DFT results

Compound, Space group, Case, Method, Remark, Result
BaAg12, C2/m, "neutral Ag interstitial, 26-atom cell", r2SCAN+SOC, -, mean density of states in a window of roughly ±0.4 eV centred on E_F 0.273 states/eV per atom
TiTa2W3, P4/mmm, "Mo replacing Ta (MoTa), 1 in 8", DFT (PBEsol), -, substitutional energy -0.13 eV
Nb2Co3Al, P63/mmc, -, r2SCAN meta-GGA, -, atomic volume 13.0 Å^3/atom
Ti4CoBi2(101) slab, I4/mcm, 10.9 Å film, DFT (PBEsol), -, mean density of states in a window of roughly ±0.2 eV centred on E_F 1.118 states/eV per atom
Ba2IrGaN, P4/mmm, "O replacing N (ON), 12.5% O", HSE06 hybrid DFT, "doubtful: the cells may differ in a second way, such as a distortion that only some of them made, so their differences needn't come from the stated change", mean density of states in a window of roughly ±0.4 eV centred on E_F 0.461 states/eV per atom
BaGaSbF(100) slab, P4/nmm, 7.2 Å film, r2SCAN meta-GGA, -, mean nearest-neighbour (NN) spacing 2.653 Å; vertical distance between the film's topmost and bottommost nuclei 5.176 Å; closest atom–atom distance 2.560 Å
Ru2IrRhCo3, Pm, -, r2SCAN meta-GGA, -, magnetic moment per atom 0.93 Bohr magnetons per atom
Rh7In3, C2/m, -, PET-OMat-S (machine-learned potential), -, Voigt–Reuss–Hill shear modulus 68.34 GPa; Hill Young's modulus E_H 181.2 GPa; ν_VRH 0.326; longitudinal wave velocity of the polycrystalline aggregate 4.867 km/s; shear sound speed (polycrystalline) 2.476 km/s; Debye temperature Θ_D from the average sound velocity 328.8 K
Ga2SbS4(100) slab, I4/m, 10.8 Å film, DFT (PBEsol), -, mean density of states in a window of roughly ±0.2 eV centred on E_F 0.603 states/eV per atom
Nb2B3, C2/c, "Ta substituting for Nb (12-fold site), 1 in 20", PBEsol+DMFT, -, largest persistent d-electron local moment in the paramagnet 0.094 μB; max. instantaneous d moment 1.684 μB
RbBr4, P1, "Na substituting for Rb (9-fold site), 1 in 6", r2SCAN meta-GGA, -, calculated largest eigenvalue gap in the neighborhood of the Fermi level 2.235 eV; calculated highest occupied to lowest unoccupied eigenvalue gap 2.235 eV
FeCo3Ga2(110) slab, P4/mmm, 6.0 Å film, DFT (PBEsol), -, mean nearest-neighbour (NN) spacing 2.393 Å; vertical distance between the film's topmost and bottommost nuclei 4.417 Å; closest atom–atom distance 2.348 Å